Mn4Fe8NiPd (space group C2) was studied in GGA-PBEsol (remark: doubtful), where its density of states within about 0.4 eV of the Fermi level equals 1.232 states/eV per atom, its spin polarisation near the Fermi level equals -0.85 % and its largest spin moment on one atom equals 1.819 μB.